Task: estimate the r²SCAN+rVV10 result for TlCr2Te4 (space group R-3m).
Answer: density 7.16 g/cm3, formation energy with respect to competing phases 12 meV/atom, cohesive energy 3.24 eV/atom and density of states at the Fermi level 0.30 per eV per atom

Task: estimate the r²SCAN+rVV10 result for Ga2SbP (space group I-42d).
Answer: κ_ph,a (300 K, r2SCAN BTE) 28.33 W/(m·K), κ_ph(300 K) parallel to b from the Peierls–Boltzmann equation at the r²SCAN level 28.33 W/(m·K), c-axis phonon thermal conductivity κ_ph at T = 300 K (Boltzmann transport equation, r²SCAN meta-GGA) 25.09 W/(m·K), phonon mean free path at 50% cumulative lattice thermal conductivity at 300 K (BTE, r2SCAN) 286.1 nm, r2SCAN-BTE orientationally averaged lattice thermal conductivity at 300 K in the isotopically pure limit 28.34 W/(m·K) and r2SCAN BTE 4ph share of heat-carrying phonon scattering at T = 300 K 14.0 %

Q: What does DFT (r2SCAN) give for Al2Y2Ge3 (space group C2/m)?
A: The spectral bandwidth of optical hyperbolicity is 0.00 eV, the C* (CIE L*C*h) is 1, the perceptual lightness L* is 75, the color coordinate a* is 0.00, the CIELAB yellow-blue coordinate b* is 1 and the minimum ħω_p over polarizations is 1.98 eV.

Task: estimate the DFT (r2SCAN) result for the (10-10) surface of Bi2FeZr6 (space group P-62m).
Answer: E_surf 1.20 J m-2